Computed values

Compound & Space group & Method & Modulus of elasticity in shear [GPa] & Young's modulus E [GPa] & Poisson's ratio σ & Density [g/cm3] & Bulk modulus −V(∂P/∂V) [GPa] & Universal anisotropy \\
\hline
ScMg$_{5}$Pd$_{6}$ & P2/m & r²SCAN & 25.1 & 69.8 & 0.39 & 6.91 & 104 & 8.3 \\